Computed values

According to r²SCAN, TaNi2P2 in P-3m1 has a cell length a of 3.665 angstrom, a unit cell dimension c of 5.755 angstrom, a theoretical density of 8.937 g/cm^3 and an average nearest-neighbor distance of 2.256 angstrom. According to GGA-PBEsol, Sn₂Te₂Se in Cmc2₁ has a cell length a of 4.146 angstrom, a lattice parameter b of 23.54 angstrom, a unit cell dimension c of 5.955 angstrom, a theoretical density of 6.532 g/cm^3, an average nearest-neighbor distance of 2.913 angstrom and a d_min(Se–first shell) of 2.796 angstrom. According to r²SCAN, HfTiIr4Zn2 in I-4m2 (+1.6% biaxial strain in the (001) plane) has a cell length a of 6.272 angstrom, a unit cell dimension c of 12.21 angstrom, a theoretical density of 15.57 g/cm^3, an average nearest-neighbor distance of 2.666 angstrom, a d_min(Zn–first shell) of 2.662 angstrom and a maximum distance from Zn to its first-shell neighbors of 3.136 angstrom. At the GGA-PBEsol level, Mn₂Fe₅Al in I4/mmm shows a cell length a of 3.864 angstrom, a unit cell dimension c of 11.61 angstrom, a theoretical density of 7.971 g/cm^3 and an average nearest-neighbor distance of 2.389 angstrom. At the r²SCAN level, Na₂Hg₂CaBi₂ in R-3m (+1% equibiaxial strain in (0001)) shows a cell length a of 5.278 angstrom, a unit cell dimension c of 26.47 angstrom, a theoretical density of 7.062 g/cm^3, an average nearest-neighbor distance of 3.208 angstrom, a d_min(Bi–first shell) of 3.125 angstrom and a maximum distance from Bi to its first-shell neighbors of 3.659 angstrom. According to r²SCAN, Ba₂MnO₃ in P-3m1 has a cell length a of 3.649 angstrom, a unit cell dimension c of 8.953 angstrom, a theoretical density of 6.075 g/cm^3 and an average nearest-neighbor distance of 2.538 angstrom. At the GGA-PBEsol level, Co₃Ge₂S₂ in R-3m shows a cell length a of 5.107 angstrom, a unit cell dimension c of 12.30 angstrom, a theoretical density of 6.923 g/cm^3, an average nearest-neighbor distance of 2.244 angstrom, a d_min(Co–first shell) of 2.125 angstrom and a maximum distance from Co to its first-shell neighbors of 2.125 angstrom. At the r²SCAN+rVV10 level, NbPt4S6Se4 in P3m1 (+0.8% uniaxial strain along [11-20]) shows a cell length a of 3.582 angstrom, a unit cell dimension c of 27.16 angstrom, a theoretical density of 7.564 g/cm^3, an average nearest-neighbor distance of 2.451 angstrom, a d_min(S–first shell) of 2.394 angstrom and a maximum distance from S to its first-shell neighbors of 2.512 angstrom.